Calculated properties

Within r²SCAN+rVV10, LiBa₂AlS₄ in P2₁/m is found to have a cell volume per atom of 25 Å^3/atom.